{"compound": "bare Rh(111)", "system": "reaction SiMe3(NMe2) → C5H14NSi* + H* (by C-H scission; SiMe3(NMe2) = (dimethylamino)trimethylsilane), 0.99 nm² cell", "method": "r2SCAN+rVV10", "remark": "not checked against measurements; r2SCAN+rVV10's magnetism here may be an artefact", "ΔE_rxn (separated reactants → adsorbed products, surface annealed) [eV]": -1.95}
{"compound": "clean NiAl(110)", "system": "methoxo(methyl)bis(methylcyclopentadienyl)hafnium adsorbed, 0.92 nm² supercell", "method": "optB88-vdW//r2SCAN+rVV10", "remark": "not checked against measurements", "energy of molecular adsorption, with negative values meaning bound [eV]": -1.28}
{"compound": "Cu (111), bare", "system": "tricarbonyl(1,3-cyclohexadiene)ruthenium adsorbed on a full inhibitor layer of butanethiol (bound by BuSH → C4H9S* + ½ H2; 6.1 per nm²), 1.48 nm² supercell", "method": "rev-vdW-DF2//r2SCAN+rVV10", "remark": "not checked against measurements", "energy of molecular adsorption, with negative values meaning bound [eV]": -0.34}
{"compound": "amorphous Si3N4 surface with 4.3 F atoms and 4.3 NH groups per nm²", "system": "tetrakis(tert-butoxo)hafnium adsorbed, 1.16 nm² supercell", "method": "ωB97M-V//r2SCAN+rVV10", "remark": "not checked against measurements; crowded by its periodic images; one patch of a glass that a learned potential made; the slab has a lower form", "energy of molecular adsorption, with negative values meaning bound [eV]": -1.41}
{"compound": "hydroxylated m-ZrO2(-111), bridging OH coverage 4.5 nm⁻²", "system": "reaction [C2H3O2]* + HfCl4 → Cl* + [C2H3O2]HfCl3* at a full inhibitor layer of acetic acid (bound by AcOH + OH* → C2H3O2* + H2O; 4.5 per nm²), less one molecule per cell,, 1.33 nm² supercell", "method": "HSE06-D3(BJ)//r2SCAN+rVV10", "remark": "not checked against measurements; in the adsorbed product the ligand only bridges to the surface", "reaction energy to the adsorbed products, relative to the separated reactants [eV]": -2.86}
{"compound": "Si(100)-(2×1), with one H on each dimer atom, carrying the product of Si-H* + MoCp2H2 → Si-MoH2(C5H5)* + CpH", "system": "H2 adsorbed, 1.18 nm² cell", "method": "optB88-vdW//r2SCAN+rVV10", "remark": "not checked against measurements; the precursor's own reaction is doubtful", "energy of molecular adsorption, with negative values meaning bound [eV]": -0.07}
{"compound": "W (110), bare", "system": "reaction WCl5 → WCl4* + Cl* at a full inhibitor layer of aniline (bound by aniline → C6H6N* + ½ H2; 2.7 per nm²), 1.48 nm² supercell, gas pressure 10 Pa", "method": "transition-state theory on r2SCAN+rVV10", "remark": "not checked against measurements; may include the layer's own decomposition; other bonds change too; the adsorbed precursor is ionized, so this holds only at about one per cell; the product can fall back, so it assumes a further step that takes 1 s; with estimated vibrations", "log10 of the net turnover frequency in s⁻¹ at 250 °C, neglecting competing reactions": 4.1, "log10 of the net turnover frequency in s⁻¹ at 400 °C, neglecting competing reactions": 4.0}
{"compound": "bare Ru(0001)", "system": "H2O adsorbed on a full inhibitor layer of butanoic acid (bound by nPrCOOH → C4H7O2* + ½ H2; 6.3 per nm²), 1.57 nm² cell", "method": "rev-vdW-DF2//r2SCAN+rVV10", "remark": "r2SCAN+rVV10 missed its lab check on layers' densities and losses; includes a rearrangement of the surface", "energy of molecular adsorption, with negative values meaning bound [eV]": -0.79}
{"compound": "amorphous RuO2 film on Ru(0001) bearing 3.8 OH/nm² (model of the native oxide on Ru)", "system": "reaction HfCp(OMe)3 → Hf(C5H5)(OMe)2* + OMe* (HfCp(OMe)3 = (cyclopentadienyl)trimethoxohafnium), 1.57 nm² supercell, gas pressure 10 Pa", "method": "transition-state theory on rev-vdW-DF2//r2SCAN+rVV10", "remark": "this method missed its lab check on sticking probabilities; includes a change of the surface's moments; includes a rearrangement of the surface; its electronic state is in doubt; one patch of a glass that a learned potential made; the product can fall back, so it assumes a further step that takes 1 s; the saddle may be that of another motion; with estimated vibrations", "log10 of the net turnover frequency in s⁻¹ at 150 °C, neglecting competing reactions": -11.9, "log10 of the net turnover frequency in s⁻¹ at 250 °C, neglecting competing reactions": -10.7, "log10 of the net turnover frequency in s⁻¹ at 350 °C, neglecting competing reactions": -12.1, "log10 of the net turnover frequency in s⁻¹ at 450 °C, neglecting competing reactions": -13.2}
{"compound": "Mo (110), bare", "system": "reaction MoF6 → MoF4* + F* + F* at a full inhibitor layer of acetylacetone (enol) (bound by Hacac → C5H7O2* + ½ H2; 3.3 per nm²), 1.54 nm² supercell", "method": "r2SCAN+rVV10", "remark": "not checked against measurements; the adsorbed precursor is ionized, so this holds only at about one per cell; the inhibitors move aside, over an unknown barrier", "energy barrier with respect to the adsorbed state [eV]": 0.21}
{"compound": "a-SiO2 slab with 4.1 surface OH per nm²", "system": "reaction CoCp(CO)2 → Co(C5H5)(CO)* + CO (CoCp(CO)2 = dicarbonyl(cyclopentadienyl)cobalt) at a full inhibitor layer of (dimethylamino)trimethylsilane (bound by SiMe3(NMe2) + H* → SiC3H9* + C2H7N; 2.8 per nm²), less one molecule per cell,, 1.45 nm² supercell, gas pressure 10 Pa", "method": "transition-state theory on rev-vdW-DF2//r2SCAN+rVV10", "remark": "not checked against measurements; no saddle was found; one patch of a glass that a learned potential made; the products lie above the transition state; the slab has a lower form; with estimated vibrations", "log10 of the probability of reaction per gas-surface collision at 250 °C": -19.9}
{"compound": "a-HfO2 slab with 6.7 surface OH per nm²", "system": "reaction Hf(NMe2)4 → HfC8H24N4(H)* (in which the surface's O-H bond parts, with what it took from the surface in brackets; Hf(NMe2)4 = tetrakis(dimethylamido)hafnium) at a full inhibitor layer of dichlorodimethylsilane (bound by SiMe2Cl2 + H* → SiC2H6Cl* + HCl; 3.3 per nm²), less one molecule per cell,, 1.19 nm² supercell, gas pressure 10 Pa", "method": "transition-state theory on optB88-vdW//r2SCAN+rVV10", "remark": "not checked against measurements; a product has no bond to the surface, and might desorb; one patch of a glass that a learned potential made; the product can fall back, so it assumes a further step that takes 1 s; with estimated vibrations", "log10 of the net turnover frequency in s⁻¹ at 150 °C, neglecting competing reactions": -12.8, "log10 of the net turnover frequency in s⁻¹ at 250 °C, neglecting competing reactions": -14.3, "log10 of the net turnover frequency in s⁻¹ at 350 °C, neglecting competing reactions": -15.4}
{"compound": "bare Mo(110) surface relative to amorphous SiO2 with 4.1 OH nm⁻²", "system": "initial uptake of WCl5 with no inhibitor, precursor pressure of 10 Pa", "method": "transition-state theory on rev-vdW-DF2//r2SCAN+rVV10 (no better than guessing on published processes)", "remark": "this method missed its lab check on sticking probabilities; first steps on ideal surfaces, not a film's selectivity; one patch of a glass that a learned potential made; the slab has a lower form; this approach missed its lab check on selectivity; uptake on Mo(110) may be too high", "orders of magnitude by which uptake on Mo(110) is faster than on SiO2 at 250 °C": 1.3, "orders of magnitude by which uptake on Mo(110) is faster than on SiO2 at 400 °C": 2.0, "orders of magnitude by which uptake on Mo(110) is faster than on SiO2 at 550 °C": 2.3}
{"compound": "clean TiN(100)", "system": "reaction RuCpEt(CO)2 → Ru(C5H5)(CO)2* + Et* (RuCpEt(CO)2 = dicarbonyl(cyclopentadienyl)(ethyl)ruthenium) at a full inhibitor layer of acetylacetone (enol) (bound by Hacac → C5H7O2* + ½ H2; 3.4 per nm²), 1.78 nm² supercell", "method": "rev-vdW-DF2//r2SCAN+rVV10", "remark": "not checked against measurements; from a constrained structure, not a true saddle", "transition-state level, with the zero of energy at the separated reactants [eV]": 4.73, "ΔE_TS, inhibited minus uninhibited surface, each at its best site [eV]": 4.78}
{"compound": "bare cubic-phase TaN(100) with a distortion", "system": "reaction C4H10O3P* + H2O → BuPO3H2 + OH* at a full inhibitor layer of butylphosphonic acid (bound by BuPO3H2 → PC4H10O3* + ½ H2; 5.2 per nm²), 1.54 nm² supercell, gas pressure 10 Pa", "method": "transition-state theory on rev-vdW-DF2//r2SCAN+rVV10", "remark": "r2SCAN+rVV10 missed its lab check on layers' densities and losses; other bonds change too; the ideal slab's distortion is peculiar to this cell; the reference surface relaxed to a lower form", "log10 of the reverse rate constant in s⁻¹ at 250 °C": 10.8}
{"compound": "Ge(100)-(2×1) with two H per dimer, one on each dimer atom", "system": "reaction Ge-H* + HfCl4 → Ge-Cl* + HfHCl3, 1.28 nm² supercell", "method": "rev-vdW-DF2//r2SCAN+rVV10", "remark": "r2SCAN+rVV10 missed its lab check on barriers", "energy barrier with respect to the adsorbed state [eV]": 1.08, "transition-state level, with the zero of energy at the separated reactants [eV]": 0.62}